γ-GeTe (Pnma) / PET-OMat-S (machine-learned potential) (remark: doubtful: it includes the strain energy of another functional's geometry) / total energy with respect to the NaCl-type structure -2.23 meV/atom
SOD-MgO / PBE+D3(BJ) / total energy with respect to the NaCl-type structure 275.1 meV/atom